{"compound": "low-density amorphous InGaZnO₄ (4.75 g/cm³)", "system": "O atom (bonded to 2 In, 1 Ga and 1 Zn; 3.42 Å from the defect) at an O vacancy (charge 0; the missing O was bonded to 1 In and 2 Ga; nearest metals Ga at 1.5 Å, In at 1.9 Å, Ga at 2.7 Å, Zn at 3.2 Å and Zn at 3.3 Å)", "method": "r²SCAN", "remark": "such values missed their lab check; a learned potential made the glass", "electric quadrupole coupling constant C_Q of the O-17 nucleus [MHz]": 3.84, "quadrupole asymmetry parameter η": 0.80}
{"compound": "Ga–H bond cleavage on electron attachment to gas-phase GaH giving H⁻ and neutral Ga", "method": "B2GP-PLYP-D3(BJ)//ωB97X-D3(BJ)", "remark": "not checked against measurements", "Eth (thermochemical, 0 K) [eV]": 2.21}
{"compound": "the 180° domain wall on (31-40) in wurtzite AlN", "system": "an IDB* with a kink every 3½ cells, whose step moves those kinks, at -4% biaxial strain across the polar axis", "method": "HSE06 on r²SCAN+rVV10 geometries", "remark": "not checked against measurements", "domain wall energy density [mJ/m²]": 328, "energy barrier for domain-wall motion by one step, per unit area [mJ/m²]": 221.6}
{"compound": "splitting of adsorbed CH₃NCH₂ into adsorbed CH₃NCH and one hydrogen adatom on the silicon-terminated (210) face of TiSi (axis lengths b < c < a)", "method": "optB88-vdW//rev-vdW-DF2", "remark": "the same calculation in rev-vdW-DF2 missed its lab check", "activation energy from the adsorbed reactant [eV]": 0.77, "transition-state energy referenced to the vapor-phase reactant [eV]": -0.89}
{"compound": "gaseous MoO2Cl(OiPr)", "system": "name: chloro(isopropoxo)dioxomolybdenum", "method": "r²SCAN-D4//ωB97X-D3(BJ)", "remark": "not checked against measurements", "first vertical ionization energy [eV]": 10.53, "vertical first electron affinity [eV]": 0.67, "EA_ad [eV]": 1.67, "anion vertical electron detachment energy (VEDE) [eV]": 2.25}
{"compound": "bare W(110)", "system": "ordered monolayer of the alcohol C4H10O (R-OH → RO* + ½ H2, R = butyl), 4.04 molecules per nm², 2 per cell", "method": "rev-vdW-DF2", "remark": "this kind of calculation missed its lab check; such tilts were far too large", "mean tilt angle θ of the tails relative to the surface normal [°]": 40.5}
{"compound": "intermediate of the gas-phase ligand exchange Ni(CH2CHCH2)Cp + Al(CH3)2Cl → NiCpCl + Al(CH2CHCH2)(CH3)2", "system": "singlet, with both the old and the new bonds", "method": "ωB97X-D3(BJ)", "remark": "spin-contaminated", "r(Ni–C) of the scissile bond [Å]": 2.08, "Mayer bond order of the Ni–C bond broken in the reaction": 0.92, "r(Al–Cl) of the scissile bond [Å]": 2.30, "Mayer bond order of the Al–Cl bond broken in the reaction": 0.59, "r(Ni–Cl) for the bond made in the reaction [Å]": 2.24, "nickel-chlorine bond order from Mayer analysis for the bond that the reaction forms": 0.60}
{"compound": "clean TiN(100) surface", "system": "H2O adsorbed on a full inhibitor layer of acetic acid (bound by AcOH → C2H3O2* + ½ H2; 5.6 per nm²), 1.78 nm² cell", "method": "r²SCAN+rVV10", "remark": "this method missed its lab check on layers' densities and losses", "energy of molecular adsorption, with negative values meaning bound [eV]": -0.74}
{"compound": "cyclo[CH(SiCl)CHCHCHCH] adsorbed on Si-terminated IrSi(011) (axes b < a < c)", "method": "rev-vdW-DF2", "remark": "this method missed its lab check", "formation energy referenced to gas-phase HCl, SiH₄, CH₄ and H₂ [eV]": 2.60}
{"compound": "HF-induced splitting of the Si–N bond in a water-solvated silicon nitride cluster (Si(OH)₂F-NHSiH₃)", "system": "3 further explicit waters, etchant at 1 mol/L, associative path", "method": "ωB97M-V/C-PCM//B3LYP-D4", "remark": "this method missed its lab check; ωB97M-V's Si-N barriers are far below those from measured etch rates", "maximum Gibbs energy rise from the reactants or any minimum to a later transition state at 25 °C [kJ/mol]": 51.8, "log10 of the Eyring rate constant per bond (s⁻¹) at 25 °C and 1 M etchant": 3.7}
{"compound": "halite-structured Al₀.₇₅Sc₀.₂₅N with a cation-site Zn occupancy of 8.33% and an anion-site O occupancy of 8.33%", "system": "stress-free, one quasi-random Al32Sc12Zn4N44O4 cell", "method": "DFT-LDA", "remark": "the same calculation in r2SCAN+rVV10 missed its lab check", "energy relative to the wurtzite phase [meV per formula unit]": 85.2}
{"compound": "InGaZnO₄ (R3m) containing 3.1×10²¹ cm⁻³ of Ce_In defects (25% of In sites)", "system": "crystal with Ga and Zn in separate layers, periodic array of neutral dopants, at the undoped r2SCAN lattice, no spin-orbit coupling", "method": "LAK on r²SCAN geometries", "remark": "not checked against measurements; one dopant per cell can't show mixed charge states; dopant states pin the Fermi level, so the carrier count is an estimate", "free electrons per dopant": 0.12}